1. AlCr(BO₃)₂ (R3̄, rhombohedral), temperature: 300, mass of: Al, mass: 52.0: Boltzmann equation in r2SCAN+U, with Al's mass set to 52 (remark: without scattering by spins) b-axis lattice thermal conductivity κl at T = 300 K from Boltzmann transport theory in r2SCAN+U, with one element assigned a different mass 36.13 W/m·K, c-axis lattice thermal conductivity at 300 K from the Boltzmann transport equation in r2SCAN+U with the atomic mass of one element modified 31.48 W/m·K
2. Zr3NbNi2N (Fd-3m): r²SCAN total magnetic moment per atom 0.00 Bohr magnetons per atom